| crystal | symmetry | system | functional | Bader charge of Al (on the site beside 4 N) [e] | Bader charge of N (on the site beside 4 Al) [e] |
|---|---|---|---|---|---|
| hexagonal aluminum nitride | P6_3mc, no. 186 | hexagonal wurtzite | r2SCAN | 2.41 | -2.41 |